Calculations on Sc2Rh4Ag2B (I4/mmm) with DFT (PBEsol) yield a bulk elastic modulus of 179 GPa.
With PET-MAD-S 1.6 (machine-learned potential), we obtain for the niobium vanadium carbide NbV5C4 (No. 83) a bulk elastic modulus of 262 GPa.
Calculations on intermetallic Ba3Sr5Ca2Zn2 (No. 44) with DFT (PBEsol) yield a bulk elastic modulus of 15 GPa.
Calculations on the sodium silver gallium selenide NaAgGa2Se4 (No. 82) with SOGGA yield a bulk elastic modulus of 46 GPa.
With PET-OMat-S (machine-learned potential), we obtain for the silver gold indium antimonide Ag2Au6InSb (No. 5) a bulk elastic modulus of 99 GPa.
With PET-OMAD-S (machine-learned potential), we obtain for intermetallic Nb2W3Mo6 (No. 12) a bulk elastic modulus of 247 GPa.
With DFT (r2SCAN), we obtain for intermetallic ScHfIr2 (No. 71) a bulk elastic modulus of 201 GPa.
Calculations on the ruthenium nickel silicide RuNiSi (No. 62) with DFT (PBEsol) yield a bulk elastic modulus of 261 GPa.
Calculations on MgZrCo2 (Fm-3m) with DFT (PBEsol) yield a bulk elastic modulus of 145 GPa.
With DFT (PBEsol), we obtain for the hafnium zirconium palladium germanide Hf3ZrPd4Ge4 (No. 6) a bulk elastic modulus of 171 GPa.
Calculations on intermetallic Ni4CuAg2 (No. 63) with EAM (force field) yield a bulk elastic modulus of 114 GPa.
With MACE-MPA-0 (machine-learned potential), we obtain for Sn5GeSi6C4 (No. 42) (remark: doubtful: it relaxed to a cell whose proportions differ from the given one's by over 8%) a bulk elastic modulus of 89 GPa.